r2SCAN meta-GGA run on zirconium(IV) selenide (ZrSe2) [P21/c, monoclinic] finished: unit-cell edge length a = 6.453 Å, unit cell dimension b = 6.720 Å, unit cell dimension c = 6.681 Å, angle β between the conventional lattice vectors a and c = 99.28 °